Task: estimate the RPBE result for Ga_1 on Ni(100).
Answer: d$_{min}$(adatom–Ni) at the lowest-energy adsorption site 2.44 Å, vertical distance above the outermost atom of the clean surface, at the minimum-energy site 1.66 Å, QTAIM (Bader) charge at the minimum-energy site 0.26 e and adatom spin moment magnitude (Hirshfeld) at the preferred adsorption site 0.06 Bohr magnetons